double perovskite Ba2ScNbO6 [Fm-3m] was studied in HSE, where its calculated E$_{g}$ equals 4.23 eV.

Within HSE, CaGd$_{2}$Te$_{4}$ [I-42d] is found to have a calculated E$_{g}$ of 1.79 eV.

Within r²SCAN, Be$_{2}$GeSiAs$_{4}$ [I-4] is found to have a calculated E$_{g}$ of 0.87 eV.

MgSn$_{2}$O$_{5}$ [Cmcm] was studied in DD-RSH-CAM with spin-orbit coupling, where its calculated E$_{g}$ equals 5.35 eV.

LaAgTiO4 [P4/nmm] was studied in HSE, where its calculated E$_{g}$ equals 2.98 eV.

Within HSE, TlBiO3 [R3c] is found to have a calculated E$_{g}$ of 2.71 eV.

Li$_{2}$CdTiO$_{4}$ [P2/c] was studied in HSEsol, where its calculated E$_{g}$ equals 4.55 eV.

Within HSE, Ca$_{4}$Al$_{2}$Si$_{2}$O$_{11}$ [C2/c] is found to have a calculated E$_{g}$ of 6.18 eV.

ZnBeO$_{2}$ [Pna2$_{1}$] was studied in an optimally tuned hybrid with spin-orbit coupling, where its calculated E$_{g}$ equals 6.00 eV.

Within an optimally tuned hybrid, CaScO(BO3) [Pnma] is found to have a calculated E$_{g}$ of 7.34 eV.

NaAuF$_{4}$ (sodium tetrafluoroaurate(III)) [I4/mcm] was studied in PBE0, where its calculated E$_{g}$ equals 5.24 eV.

Within HSE, AgBiW$_{2}$O$_{8}$ (silver bismuth tungstate) [C2/m] is found to have a calculated E$_{g}$ of 3.97 eV.